Simulation summary

| Compound | Symmetry | System | Method | Remark | Directionally averaged hole effective mass (harmonic mean) [m₀] |
|---|---|---|---|---|---|
| CO2 | Pbcn | at 2 GPa | DFT (LDA) | doubtful | 2.643 |
| RbBrCl2 | R-3m | +2% biaxial strain in the (0001) plane, other dimensions held | rMGGAC | doubtful | 2.850 |